First-principles data

At the r2SCAN level, FeGa<sub>6</sub>Y<sub>2</sub> [Fm-3m, No. 225] shows an incompressibility of 87 GPa.

At the PBEsol level, Ga2PAs [P4/mmm] shows an incompressibility of 90 GPa.